{"compound": "hydroxylated MgO(111), with 13.1 bridging OH per nm²", "system": "recoil ejection of Mg from the surface, 0.91 nm² slab at 0 K, Mg launched at 22.13 eV along the outward normal from 2.02 Å below the top atom, 6 bonds to substrate O, single run", "method": "r²SCAN molecular dynamics", "magnetic moment within the Mg's atomic spheres (at 85.83 fs) [μB]": 0.03}